According to WC, C2In2Mn3Re3 [P-4m2] (remark: not the ground state; doubtful: it includes the strain energy of another functional's geometry) has an energy relative to the P4mm order of -26.08 meV/atom.
At the BLYP level, HgPb2SnTe4 [Imm2] (remark: doubtful: it includes the strain energy of another functional's geometry) shows an energy relative to the P4mm order of 0.574 meV/atom.